First-principles data

- ZrNbSiC in P-6m2: r²SCAN DOS near EF (about ±0.2 eV) 0.460 states/eV per atom
- PdCu2 in P-3m1: GGA-PBEsol formation energy -0.05 eV atom⁻¹
- monocalcium aluminate (CaAl2O4) in P21/m: r²SCAN ⟨ε∞⟩ 3.083, orientationally averaged refractive index in the long-wavelength limit 1.756 [experimental value: CaAl2O4 (P21/c): refractive index 1.643 (at 589 nm)]
- TaW4 in R-3m: r²SCAN+rVV10 DOS near EF (about ±0.2 eV) 0.360 states/eV per atom
- Sc2In2GaN5 in R-3m: PET-OMAD-S (machine-learned potential) (remark: without LO-TO splitting) maximum zone-center phonon frequency (no LO-TO splitting) 619 1/cm
- LaBiCu2O2Te2 in P4mm, at the lattice parameters of LaYCu2O2Te2: HSE calculated direct band gap 0.872 eV
- CaLaGaSi in Amm2: PET-MAD-S 1.6 (machine-learned potential) K0 51 GPa
- LiFeBr4 in I-4: GGA-PBEsol calculated energy gap 0.82 eV